Crystal  System  Functional  Remark  Energy of the initial state relative to the neutral passivated site alone and H2 in the gas [eV]  Energy of the transition state relative to the neutral passivated site alone and H2 in the gas [eV]
N dangling bond (backed by two Si) near the interface of Si3N4 on Si(001)  3.0 Å into the amorphous Si3N4 from interface 1, total charge 0, reaction: N-H + H′2 → N-H′ + HH′  HISS  one path at one site in one model; not checked against measurements  0.32  2.51